Within r2SCAN, monoclinic lithium aluminum vanadium oxide LiAlVO₃ (C2/m, no. 12) is found to have a maximum local moment m_max of 2.10 μB, a saturation magnetisation μ_0M_s of 0.00 T and an E(lowest non-FM order) − E(FM) of -274 meV per magnetic atom.